Computed values

2H-MoS2 (P63/mmc) with Fe on 4.17% of the Mo sites (7.7×10²⁰ cm⁻³), bulk layered crystal, periodic array of neutral dopants, at the undoped r2SCAN+rVV10 lattice, site symmetry mm2, no spin-orbit coupling; r2SCAN on r2SCAN+rVV10 geometries (remark: not checked against measurements; another form is close in energy, and other methods may prefer it); CBM weight on Fe: 5.9 %; spin splitting at the bottom of the conduction band (E_minority − E_majority): -0.081 eV
gas-phase dissociative electron attachment e⁻ + SiCl3(NEtMe) → SiCl2(NEtMe) + Cl⁻; CCSD(T)//ωB97X-D3(BJ) (remark: not checked against measurements); thermodynamic threshold energy at 0 K: 1.22 eV
SiI3OCH(CH3)2 on Si/Ti-terminated Ti5Si3(0001); detailed balance with unit sticking on RPBE//rev-vdW-DF2 (remark: the same calculation in rev-vdW-DF2 missed its lab check on binding energies; the program warned about an electronic state; an adsorbate has partly split); log₁₀ of the desorption rate coefficient in s⁻¹ at 200 °C: 5.7; log₁₀ of the desorption rate coefficient in s⁻¹ at 300 °C: 7.9; log₁₀ of the desorption rate coefficient in s⁻¹ at 400 °C: 9.5
unsupported (010) nanosheet comprising 2 cationic layers of orthorhombic Pca21-Hf0.5Zr0.5O2, polarization along c, alternating Hf and Zr planes, in-plane cell relaxed, area taken as cut, unpassivated; r2SCAN on r2SCAN+rVV10 geometries (remark: not checked against measurements; the film left that phase as it relaxed, and what it became depends on the search); surface excess energy per unit area relative to the parent crystal, averaged over both sides: 0.788 J m⁻²; ΔE_tot w.r.t. the bulk P21/c phase: 708.2 meV per cation
Os [P63/mmc], Ti in solid solution; DFT-r2SCAN (remark: this method missed its lab check on differences between solutes); Q_vac (equilibrium, from the most stable site): 6.38 eV
HfO2, recoiling O atom, monoclinic baddeleyite structure, axes a < b < c, β = 99°, bonded to 3 Hf, 192-atom cell at 0 K, kicked along [1 -0.98 0.34], 17° from pointing at a bonded neighbour, on a line that passes 0.6 Å from the Hf atom 2.0 Å ahead, one trajectory after a recoil of 42.8 eV; PBEsol on r2SCAN geometries (remark: not checked against measurements); total formation energy of the relaxed residual defects: 4.84 eV
β-Si3N4(0001) functionalized with 6.0 NH2 and 6.0 NH per square nanometer, reaction N-SiH2(NH2)* + NH3 → N-SiH(NH2)2* + H2 (co-reactant's ligand exchange; following N-H* + SiH2(NEt2)2 → N-SiH2(NEt2)* + HNEt2 and then N-SiH2(NEt2)* + NH3 → N-SiH2(NH2)* + HNEt2; the grafted Si is bonded to one NH of the surface), simulation cell of area 1.50 nm²; HSE06-D3(BJ)//r2SCAN+rVV10; calculated thin-slab band gap including surface states before the reaction: 4.18 eV; vacuum-referenced highest occupied level of the unreacted slab: -4.90 eV; lowest unoccupied energy level of the starting slab with respect to vacuum: -0.73 eV; calculated energy gap of the reacted thin slab including surface states once any gaseous product has left: 4.26 eV; E_HOMO − E_vac of the slab after the reaction step with any gaseous product removed: -5.02 eV; E_LUMO of the reacted slab vs. vacuum (any gas-phase product removed): -0.75 eV
clean GaAs(110), reaction Ga(C2H5)3(g) → Ga(C2H5)2* + C2H5* (dissociative adsorption; Ga(C2H5)2 goes to the As atom and C2H5 to the Ga atom) at two top atoms that face each other across a trough (bare Ga and bare As), 1.35 nm² cell; ωB97M-V//r2SCAN+rVV10 (remark: r2SCAN+rVV10 missed its lab check on barriers); energy barrier measured from the adsorbed state: 0.05 eV; ΔETS with reactants at infinite separation as reference: -1.28 eV; barrier for the reverse reaction: 0.24 eV; max(Ej − Ei) over all states i and later states j of the reaction path: 0.05 eV
α-cristobalite SiO2(101) with 4.9 single silanols per nm², band of the O-H stretch of OH bonded to Si (one mode per cell) at the reacting site after the step O-H* + Hf(OiPr)4 → O-Hf(OiPr)3* + iPrOH, 1.6 nm² cell; rev-vdW-DF2 (remark: not checked against measurements; the product may have lower forms); IR band intensity per simulation cell (electric field along the surface normal): 7.5 km/mol
hydroxylated hexagonal La2O3(0001) (10.0 OH/nm²), I atom (in H2ISi; bonded to Si) of reacted SiH2I2 (split into H2ISi (on O) and I (on La)), adsorbed at an areal density of 0.83/nm²; r2SCAN+rVV10 (remark: one of several forms of this termination; the surface is metastable, as it has a lower form; other products may be lower); I–Si bond length: 2.51 Å; height above the topmost non-hydrogen atom of the adsorbate-free surface: 2.6 Å
polar orthorhombic (Pca21) Hf0.25Zr0.75O2 with Sr on 6.25% of the cation sites and compensating vacancies on 3.12% of the O sites, stress-free, one quasi-random Zr23Hf7Sr2O62 cell; r2SCAN+rVV10; average volume per cation: 34.22 Å³; mean polar shift of the anions from ideal fluorite positions: 0.278 Å
a-InGaZnO (In:Ga:Zn = 4:2:3), O vacancy with one H 2.8 Å away (charge 0; as H on metal; the missing O was bonded to 2 In and 1 Ga; the metals nearest to the vacant site are Ga at 1.8 Å, Ga at 2.3 Å, In at 2.4 Å, Zn at 2.5 Å and In at 2.9 Å); DFT-HSE06 (remark: not checked against measurements; a learned potential made the glass; it may ionize in a larger cell); Eq − ½(E_(q−1) + E_(q+1)) (> 0: charge state q never stable): 1.92 eV
amorphous In-Ga-Zn oxide (In:Ga:Zn = 3:1:2), O atom (bonded to 3 In and 1 Zn; 3.13 Å from the defect) at two interstitial H from a split H2 (charge 0; as one H on metal and a hydroxyl; the metals nearest to either H are Zn at 1.6 Å, Zn at 1.9 Å, Ga at 2.3 Å, Zn at 2.5 Å and In at 2.7 Å); DFT-r2SCAN (remark: not checked against measurements; a learned potential made the glass; includes a lasting rearrangement of the glass; with the core hole its sign may differ); O 1s binding energy shift without final-state effects, relative to the O average in the defect-free film: -0.16 eV; initial-state contribution to the O 1s binding energy shift, referenced to the same atom with no defect present: -0.30 eV
dissociation of adsorbed AlI3 into adsorbed AlI2 and I on PF3-precovered Al/Ni-terminated NiAl(110) (3.2 PF3/nm²), A = 0.94 nm²; r2SCAN+rVV10//rev-vdW-DF2 (remark: the same calculation in rev-vdW-DF2 missed its lab check on clean surfaces' barriers; it may split as it lands; the saddle has no imaginary mode on a rigid slab; the layer rearranges into a higher form than its reference, and a lower one may exist; an earlier saddle may be higher; the top lies below the separated reactants or products); activation barrier relative to the adsorbed reactant: -0.04 eV
H/Ge(110) at a coverage of one H on every top-layer Ge atom, etch step (*Ge)(*GeH)2Ge• + CH3Cl(g) → (*Ge)(*GeH)2GeCl + CH3(g) (the dangling bond taking Cl from CH3Cl), in-plane cell area of 1.36 nm²; transition-state theory on HSE06-D3(BJ)//r2SCAN+rVV10 with a CCSD(T) cluster correction (remark: this method missed its lab check on barriers; semilocal DFT tends to lower or remove radicals' barriers); log10 of the forward rate per vacant site (s⁻¹) from the gas at a reactant partial pressure of 1 Torr and 25 °C: -4.2; log10 of the forward rate per vacant site (s⁻¹) from the gas at a reactant partial pressure of 1 Torr and 250 °C: -0.8; log10 of the forward rate per vacant site (s⁻¹) from the gas at a reactant partial pressure of 1 Torr and 600 °C: 1.3; log10 of the elementary-step rate constant in s⁻¹ from the adsorbed state at T = 25 °C: 1.7; log10 of the elementary-step rate constant in s⁻¹ from the adsorbed state at T = 250 °C: 6.3
excess La atom in non-crystalline Ta39Al14N47, inserted into the largest voids, then relaxed, average over sites; RPBE on r2SCAN geometries (remark: the same calculation in r2SCAN missed its lab check; a learned potential made the glass; other atoms move most in some hops; single hops understate the barrier to diffusion); smallest single-jump activation barrier: 2.12 eV; solution energy at the transition state of the lowest-barrier hop (bulk La reference): 2.56 eV